1. amorphous indium gallium zinc oxide with an atomic ratio of In:Ga:Zn = 3:2:1, In atom (bonded to 7 O; 3.88 Å from the defect) at an O vacancy holding one H (charge +1; as H on metal; the missing O was bonded to 1 In, 2 Ga and 1 Zn; nearest metals Ga at 1.8 Å, In at 2.0 Å, Ga at 2.6 Å, Zn at 3.1 Å and Ga at 3.2 Å): DFT (r2SCAN) (remark: such values missed their lab check, which had only other elements; a learned potential made the glass; the sign means little, as η is near 1) ¹¹⁵In C_Q -260 MHz, EFG asymmetry parameter η 0.99